Simulation summary

Calculations on Sc on Si's site in diamond cubic Si [Fd-3m] (charge 0, spin 1/2, about Cs symmetry, nucleus: Si with 4 Si at 2.32 to 2.36 Å, 2.32 Å from the atom with the most spin, mean of 2 alike) with PBEsol on HSE06 geometries (remark: sensitive to the k-mesh; rough, as it's sensitive to the k-mesh; the isotropic part lacks core polarization) yield a ²⁹Si a_iso of -0.66 MHz and a ²⁹Si dipolar hyperfine coupling T (A∥ = a_iso + 2T) of -2.35 MHz.